compound	space group	case	functional	cell volume per atom [Å³/atom]
BaO6SrZr2	Amm2	uniaxial [010] strain of -0.75%	MACE-MPA-0 (machine-learned potential)	15.1